First-principles data

compound; space group; system; method; result
HfZrMoIr; P4mm; -; MACE-MPA-0 (machine-learned potential); bulk modulus 179 GPa
Sr2AsBr; C2/m; -; PET-OMat-S+D3(BJ) (machine-learned potential); volume 32.2 Å³ per atom
ScPtP; P-6m2; -; r2SCAN; "density of states within about 0.2 eV of the Fermi level 0.384 states/eV per atom; mean Fermi velocity 5.396 10⁵ m/s"
Ba2PtAu; Amm2, #38; -; PET-OMat-S (machine-learned potential); volume 32.6 Å³ per atom
La2PTe; R-3m; -; SG4; lowest optical phonon at the zone centre (negative if imaginary) 105.4 cm⁻¹
In3Al2P2As3; R3m; -; HISS; volume 24.7 Å³ per atom
Sr3Y2Ag2O5Se2; I4/mmm; -; SevenNet-l3i5 (machine-learned potential); "elastic constant C44 22.25 GPa; Poisson's ratio (Hill average) 0.353; longitudinal speed of sound in a polycrystal 4.346 km/s; transverse speed of sound in a polycrystal 2.069 km/s; elastic Debye temperature 257.9 K"
BaMgTiSe4; P4/nbm, #125; -; r2SCAN; mean electron mass 1.68 electron masses
dititanium nitride (Ti2N); Pmmn, #59; keeping the Mo2N lattice; HSE06; density of states within about 0.2 eV of the Fermi level 0.630 states/eV per atom
TaNi6Zn; P-6m2, #187; -; r2SCAN; resistivity at 300 K 26.3 μΩ cm
MnTe; Cmc21; -; PBEsol; net moment 0.00 μB per atom
WNbCSn; P-3m1; -; OFR2; density of states within about 0.2 eV of the Fermi level 0.564 states/eV per atom